Simulation summary

* hydroxylated (101) surface of α-cristobalite SiO$_{2}$, 4.9 OH nm⁻², all single silanols, reaction O-SiMe3* + InMe3 → O-InMe2* + SiMe4 (inhibitor's displacement; following O-H* + SiMe3(NMe2) → O-SiMe3* + HNMe2; the grafted Si is bonded to one O of the surface), 1.63 nm² cell: r2SCAN+rVV10 In-O distance at the transition state (a bond that the reaction forms) 4.37 Å, Si-C distance at the transition state (a bond that the reaction forms) 2.29 Å, Si-O distance at the transition state (a bond that the reaction breaks) 1.85 Å, In-C distance at the transition state (a bond that the reaction breaks) 2.33 Å, lower bound on the transition state's imaginary frequency 330 cm-1